r2SCAN predicts that FePt8Zn2 (C2/m) has a net magnetization of 0.32 T and a spin polarization ratio at the Fermi level of -15 %.

r2SCAN predicts that InLa6Zn2 (#71) has a lanthanum 5d density of states at the Fermi energy per eV per lanthanum atom of 1.24, a lanthanum 4f density of states at the Fermi energy per eV per lanthanum atom of 0.12, a zinc 3d density of states at the Fermi energy per eV per zinc atom of 0.017, an indium 5s density of states at the Fermi energy per eV per indium atom of 0.033 and an indium 5p density of states at the Fermi energy per eV per indium atom of 0.58.

r2SCAN gives Ni2Sc5 (#15) an energy width ΔE of the hyperbolic window of 0.00 eV and an average interband ε₂ between 800 and 2500 nm of 28.

r²SCAN+rVV10 predicts that La3NpS8Tl4 (#166) has an electron eff. mass (ab plane) of 1.7 mₑ and an electron effective mass along the c axis of 2.3 mₑ.